We ran r2SCAN on one impact of a neutral 35 eV Ar atom on clean m-HfO2(-111) (incident along the normal, aimed at a point 0.1 Å from the highest atom, which is O, on a line that passes 0.10 Å from O at the top and 1.82 Å from Hf 0.9 Å below the top, slab at 0 K) (remark: not checked against measurements; one trajectory, not a mean) and found that its net impact-induced energy change after slab relaxation, counting departed species at rest and taking the unimpacted slab plus free projectile as zero is 1.44 eV.

We ran r2SCAN on one impact of a neutral 50 eV Ar atom on Si(100)-(2×1) surface with all dimers doubly occupied by Br (one per dimer atom) (incident along the normal, aimed at a point 0.1 Å from the highest atom, which is Br, on a line that passes 0.10 Å from Br 2.1 Å above the top and 0.70 Å from Si at the top, slab at 0 K) (remark: not checked against measurements; one trajectory, not a mean) and found that its net impact-induced energy change after slab relaxation, counting departed species at rest and taking the unimpacted slab plus free projectile as zero is 6.61 eV.